DFT results

With TM, we obtain for Zr₆CuGa (Pm3̄, no. 200) a heat of formation of -0.17 eV/atom.

With MS0, we obtain for Ru₃P₂ (P3̄m1, no. 164) a heat of formation of -0.39 eV/atom.

Calculations on Y₂RuAl (P4/mmm, no. 123) with revTPSS yield a heat of formation of -0.38 eV/atom.

With WC, we obtain for MnPt₅ (Cmmm, no. 65) (remark: doubtful: it includes the strain energy of another functional's geometry) a heat of formation of -0.20 eV/atom.

Calculations on Ba2MgTe2Cl2 (I4/mmm) with PET-OMAD-S (machine-learned potential) yield a heat of formation of -1.69 eV/atom.

With PBEsol, we obtain for RbLiZnSe₂ (I4̄m2, no. 119) a heat of formation of -1.07 eV/atom.

With AM05, we obtain for In₄GaPAs₄ (Imm2, no. 44) a heat of formation of -0.22 eV/atom.

Calculations on Mg₅Si (P6̄2m, no. 189) with PBEsol yield a heat of formation of 0.05 eV/atom.

With r2SCAN+D3(BJ), we obtain for Hf₃Te₂ (I4/mmm, no. 139) a heat of formation of -0.71 eV/atom.

Calculations on CaGeIn₄O₈ (R3m, no. 160) with r²SCAN yield a heat of formation of -1.89 eV/atom.

Calculations on Sc₂MoAl₂Ga (C2/m, no. 12) with HSE06 yield a heat of formation of -0.50 eV/atom.

With PET-OMAD-S (machine-learned potential), we obtain for Mg₄CuAg₃Sb₄ (P4̄3m, no. 215) a heat of formation of -0.26 eV/atom.

Calculations on chalcopyrite CuGaSe₂ (I4̄2d, no. 122) with LDA yield a heat of formation of -0.39 eV/atom. Experiment gives CuGaSe2 (I-42d) a formation enthalpy of -316.6 kJ/mol, or -0.8203 eV/atom.

Calculations on Ni3In2Ge (P6/mmm) with RPA@r2SCAN yield a heat of formation of -0.15 eV/atom.

Calculations on Cd4MgZnSe5Te (Cm) with HSE06 yield a heat of formation of -0.83 eV/atom.

With PBEsol, we obtain for NbNi₆Ge (P6̄m2, no. 187) a heat of formation of -0.25 eV/atom.

With SevenNet-0 (machine-learned potential), we obtain for Bi2S2Te (I4/mmm) a heat of formation of -0.17 eV/atom.

With r²SCAN, we obtain for K2HfBrI5 (I4mm) a heat of formation of -1.57 eV/atom.

Calculations on CoPtMn (Imm2, no. 44) with LDA (remark: doubtful: it includes the strain energy of another functional's geometry) yield a heat of formation of -0.03 eV/atom.

With PBEsol, we obtain for Cu₂Ga₂SeTe₃ (C2, no. 5) a heat of formation of -0.28 eV/atom.

With LAK, we obtain for PtIr₃Ge₂Si₂ (Amm2, no. 38) (remark: doubtful: it includes the strain energy of another functional's geometry) a heat of formation of -0.30 eV/atom.

Calculations on TlRbSe (F4̄3m, no. 216) with PBEsol yield a heat of formation of -0.62 eV/atom.

With optB88-vdW, we obtain for InGaAl₃Sb₅ (R3m, no. 160) (remark: doubtful: it includes the strain energy of another functional's geometry) a heat of formation of -0.18 eV/atom.

Calculations on NaO2F2 (C2/m) with HSE06 yield a heat of formation of -0.81 eV/atom.

With PBEsol, we obtain for CdHfZn4 (P6/mmm) a heat of formation of -0.16 eV/atom.

Calculations on Pb₃SnTe₄ (Cmmm, no. 65) with LDA (remark: doubtful: it includes the strain energy of another functional's geometry) yield a heat of formation of -0.33 eV/atom.

With PET-MAD-S 1.6 (machine-learned potential), we obtain for Cu₂ZnSnSe₃S (Cm, no. 8) a heat of formation of -0.51 eV/atom.

With rMS-RPBEl, we obtain for Hg2Zn3S4Se (Imm2) (remark: doubtful: it includes the strain energy of another functional's geometry) a heat of formation of -0.41 eV/atom.

With LDA, we obtain for Nb2AlN (R-3m) (remark: doubtful: it includes the strain energy of another functional's geometry) a heat of formation of -0.92 eV/atom.

With AM05, we obtain for TiPdNiSi (F4̄3m, no. 216) a heat of formation of -0.64 eV/atom.

Calculations on Mg₃Hg₂O₅ (I4/mmm, no. 139) with r²SCAN yield a heat of formation of -1.78 eV/atom.

With PET-OMat-S (machine-learned potential), we obtain for AuSnBi (P3m1) a heat of formation of -0.06 eV/atom.